First-principles data

## surface reaction Rh(CH2CHCH2)2(ads) + O(ads) → Rh(CH2CHCH2)(CH2CHCH)(ads) + OH(ads) on Rh(111)
optB88-vdW//rev-vdW-DF2 results
remark: the same calculation in rev-vdW-DF2 missed its lab check
activation energy E_a (reference: reactants adsorbed separately): 1.53 eV

## surface reaction IrF6(ads) + Si(ads) → IrF5(ads) + SiF(ads) on Ir(211)
RPBE//rev-vdW-DF2 results
activation energy E_a (reference: reactants adsorbed separately): 0.50 eV

## reaction Mo(N(CH3)2)* + H* → Mo* + HN(CH3)2* on Mo(110)
rev-vdW-DF2 results
remark: this method missed its lab check; the saddle is only one stage's, and another may be higher; DFT didn't follow the whole path
activation energy E_a (reference: reactants adsorbed separately): 1.25 eV

## reaction Ru(cymene)(chd)* + O* → Ru(cyclo[CH2CHCHCHCHCH])(cymene)* + OH* on Ru(10-11), chd: 1,3-cyclohexadiene, cymene: p-cymene
r2SCAN+rVV10//rev-vdW-DF2 results
remark: the same calculation in rev-vdW-DF2 missed its lab check
activation energy E_a (reference: reactants adsorbed separately): 1.99 eV

## Langmuir–Hinshelwood step NH3* + Br* → NH2* + HBr* on the Al-terminated (110) face of γ-TiAl
RPBE//rev-vdW-DF2 results
remark: a lower minimum lies just before the saddle
activation energy E_a (reference: reactants adsorbed separately): 1.55 eV

## the reaction HCl* + O* → OH* + Cl* on Al/Sc-terminated Al3Sc(111)
optB88-vdW//rev-vdW-DF2 results
remark: the same calculation in rev-vdW-DF2 missed its lab check
activation energy E_a (reference: reactants adsorbed separately): 0.16 eV

## surface reaction CH2CHCH2O(ads) + O(ads) → CHCHCH2O(ads) + OH(ads) on Co(0001)
r2SCAN+rVV10//rev-vdW-DF2 results
remark: the same calculation in rev-vdW-DF2 missed its lab check
activation energy E_a (reference: reactants adsorbed separately): 1.11 eV

## the reaction MoO2Br2* + SiCl3* → MoO2Br* + SiBrCl3* on Si-terminated tetragonal MoSi2(112)
RPBE//rev-vdW-DF2 results
remark: further bonds break past the saddle
activation energy E_a (reference: reactants adsorbed separately): 1.00 eV

## Ru(OH)* + H* → Ru* + H2O* on RuAl (100), Al-terminated surface
r2SCAN+rVV10//rev-vdW-DF2 results
remark: the same calculation in rev-vdW-DF2 missed its lab check; a lower path, on which other bonds change too, may exist
activation energy E_a (reference: reactants adsorbed separately): 1.09 eV

## reaction of adsorbed Al(C2H5) with adsorbed H to give adsorbed Al and adsorbed C2H6 on the Al/Rh-terminated (110) surface of RhAl
RPBE//rev-vdW-DF2 results
activation energy E_a (reference: reactants adsorbed separately): 1.84 eV

## surface reaction NH* + O* → OH* + N* on the Si-terminated NiSi2(111) surface
RPBE//rev-vdW-DF2 results
remark: a lower minimum lies just before the saddle; the top lies below the separated reactants or products
activation energy E_a (reference: reactants adsorbed separately): -0.01 eV

## conversion of Mo(NH)Cl4* and H* to Mo(NH)Cl3* and HCl* on the mixed Mo–N termination of β-Mo2N(001)
r2SCAN+rVV10//rev-vdW-DF2 results
remark: the same calculation in rev-vdW-DF2 missed its lab check; close to its periodic image, so may depend on the cell's size; only an estimate, as no saddle converged
activation energy E_a (reference: reactants adsorbed separately): 3.16 eV

## the reaction Al(C2H5)2* + IrCl(CO)3* → Al(C2H5)2Cl* + Ir(CO)3* on Al/Ir-terminated IrAl(110)
rev-vdW-DF2 results
remark: this method missed its lab check; only an estimate, as no saddle converged
activation energy E_a (reference: reactants adsorbed separately): 0.09 eV

## surface reaction H2O* + Cl* → HCl* + OH* on the Si-terminated Mo5Si3(110) surface
r2SCAN+rVV10//rev-vdW-DF2 results
remark: the same calculation in rev-vdW-DF2 missed its lab check; the top lies below the separated reactants or products
activation energy E_a (reference: reactants adsorbed separately): 0.82 eV

## surface reaction Al(C2H5)3Cl* + TaCl4* ⟶ Al(C2H5)2Cl* + Ta(C2H5)Cl4* on the Al-terminated Al3Ta(110) slab
rev-vdW-DF2 results
remark: this method missed its lab check; the program warned about an electronic state; the surface itself rearranges
activation energy E_a (reference: reactants adsorbed separately): 1.60 eV

## reaction of adsorbed Cp with adsorbed atomic O to form adsorbed cyclo[CCHCHCHCH] and adsorbed OH on W(110)
rev-vdW-DF2 results
remark: this method missed its lab check
activation energy E_a (reference: reactants adsorbed separately): 1.45 eV

## surface reaction CH3(ads) + O(ads) → CH2(ads) + OH(ads) on Cu(111)
RPBE//rev-vdW-DF2 results
activation energy E_a (reference: reactants adsorbed separately): 1.17 eV

## TiBr2* + H* reaction yielding TiBr* + HBr* on the Si-terminated (021) face of TiSi2 in the C49 structure (axis convention a < c < b)
r2SCAN+rVV10//rev-vdW-DF2 results
remark: the same calculation in rev-vdW-DF2 missed its lab check
activation energy E_a (reference: reactants adsorbed separately): 1.71 eV

## Ti(CH3)* + H* → Ti* + CH4* on Al3Ti (110), Al-terminated surface
r2SCAN+rVV10//rev-vdW-DF2 results
remark: the same calculation in rev-vdW-DF2 missed its lab check; the saddle is only one stage's, and another may be higher; DFT didn't follow the whole path
activation energy E_a (reference: reactants adsorbed separately): 0.60 eV